First-principles data

With r²SCAN, we obtain for the 12 O atoms (those within 4 Å of the defect) at an O vacancy holding one H (charge +1; as H on metal; the missing O was bonded to 1 Ga and 2 Zn; nearest metals Ga at 1.9 Å, Zn at 2.1 Å, Zn at 2.2 Å, Zn at 3.0 Å and Ga at 3.0 Å) in amorphous InGaZnO4 with a low mass density of 5.24 g cm⁻³ (remark: not checked against measurements; a learned potential made the glass; includes a lasting rearrangement of the glass; without the cell's charged background, about 0.2 eV higher per unit of positive charge) a site-averaged initial-state O 1s CLBE shift relative to the same sites without the defect of 0.22 eV.